DFT results

CoTa2 (I4/mcm), (100) surface plane, 9.1 Å film | DFT-PBEsol | surface energy 3.23 J/m²
PdPt2Te6 (P-31m), (10-10) surface plane, 12.1 Å film | HSE12s (remark: doubtful: it includes the strain energy of another functional's geometry) | surface energy 0.79 J/m²
Ta4W (I4/m), (100) surface plane, 3.6 Å film | DFT (r2SCAN) | surface energy 3.07 J/m²
As3Ga5PSb (Cm), (010) surface plane, 6.0 Å film | HISS+SOC (remark: doubtful: it includes the strain energy of another functional's geometry) | surface energy 0.77 J/m²
ZnVO3 (Cmcm), (010) surface, 5.1 Å film | PET-OMat-S (machine-learned potential) | surface energy 0.70 J/m²
FeNb2O6 (C2/m), (010) surface plane, 5.6 Å film | DFT-PBEsol | surface energy 0.87 J/m²
PtTe5 (P2/m), (100) surface plane, 20.4 Å film | DFT (LDA) (remark: doubtful: it includes the strain energy of another functional's geometry) | surface energy 0.42 J/m²
LaRhGe2 (Cmcm), (001) surface, 6.5 Å film | hybrid DFT (HSE06) (remark: doubtful: it includes the strain energy of another functional's geometry) | surface energy 1.17 J/m²